We ran RPBE ΔSCF on r2SCAN+rVV10 geometries on a surface W atom (bonded to H and 10 W; level with the adsorbate-free surface's top heavy atom; one of 2 alike) beside reacted HCl (split into Cl (on W) and H (on W)) on clean W(110) surface (θ = 0.88 nm⁻²) (remark: its lab check passed, but had no case like this; other products may be lower) and found that its W 4f7/2 binding energy (referenced to the Fermi level, calibrated to one measured line) is 31.19 eV and its XPS chemical shift of W 4f7/2 from the substrate component is -0.21 eV.